half-Heusler yttrium palladium bismuthide (100) surface (F-43m) | r2SCAN | work function: 3.53 eV
vanadium digermanide (11-20) surface (P6222) | r2SCAN | work function: 4.19 eV
CsAu3 intermetallic (R-3m), (01-18) slab | r2SCAN+rVV10 | work function: 2.39 eV
TlY2Te4 (R-3m), (0001) surface | r2SCAN+rVV10 | work function: 6.33 eV
LiPd2Ga intermetallic (P4/mmm), (001) slab | r2SCAN | work function: 3.55 eV
ScPdZn (Cmcm), (130) surface | r2SCAN | work function: 3.77 eV
ZrAg2 intermetallic (P6/mmm), (10-12) slab | r2SCAN | work function: 3.83 eV
Th2CH2 (0001) surface (P-3m1) | r2SCAN+D4 | work function: 3.11 eV
Ta5W2Mo2B2 (Cmmm), (101) surface | r2SCAN | work function: 4.70 eV
CoTi6N4 (cobalt titanium nitride) (Cmcm), (130) slab | r2SCAN | work function: 3.60 eV
Pt3Cu2In3 intermetallic (Cmcm), (110) slab | r2SCAN | work function: 4.59 eV
Li5Pd2As (P4/mmm), (001) surface | r2SCAN | work function: 2.54 eV
ScMnCo4Al2 intermetallic (R-3m), (01-15) slab | r2SCAN | work function: 4.21 eV
KIr4O8 (potassium iridium oxide) (I4/m), (110) slab | PBEsol | work function: 3.99 eV
GeSb2 (01-12) surface (P-3m1) | r2SCAN+rVV10 | work function: 4.53 eV
C11b niobium disilicide (105) surface | r2SCAN | work function: 4.35 eV [experiment: NbSi2 (P6222): work function = 4.2 eV]